Simulation summary

Within r2SCAN meta-GGA, an In atom (neighbours O at 2.06, 2.19, 2.24 and 2.32 Å; H at 1.73 Å; nearest metal Zn at 2.94 Å; 1.73 Å from the defect) at an O vacancy holding one H (charge +1; as H on metal; the missing O was bonded to 3 Ga and 1 Zn; nearest metals Ga at 2.1 Å, Zn at 2.2 Å, Ga at 2.4 Å, Ga at 2.5 Å and Ga at 3.1 Å) in underdense amorphous InGaZnO4 of density 5.53 g/cm³ (remark: such values missed their lab check, which had only other elements; a learned potential made the glass; the structure isn't a minimum in HSE06) is found to have a nuclear quadrupole interaction constant C_Q(¹¹⁵In) of -315 MHz and a ηQ of 0.60.